Calculated properties

Ge, substitutional Cr atom (Cr_Ge), at the measured lattice, charge -1, spin 3/2, about C3v symmetry, nucleus: Ge with 3 Ge at 2.43 Å and 1 Cr at 2.45 Å, 2.45 Å from the atom with the most spin by r2SCAN on HSE06 geometries (remark: may be spin-contaminated; sensitive to the k-mesh; the isotropic part lacks core polarization) => isotropic component of the germanium-73 hyperfine tensor 11.7 MHz, ⁷³Ge axial hyperfine parameter b (defined by A∥ = a + 2b) 0.65 MHz
α-quartz GeO2 in P3121, F on O's site next to Hf on Ge's site, charge 0, spin 1/2, about C1 symmetry, nucleus: Ge with 3 O at 1.75 to 1.77 Å, with the most spin by PBEsol on HSE06 geometries (remark: this charge is never the stable one; the isotropic part lacks core polarization) => isotropic component of the germanium-73 hyperfine tensor -499 MHz, ⁷³Ge axial hyperfine parameter b (defined by A∥ = a + 2b) -15.4 MHz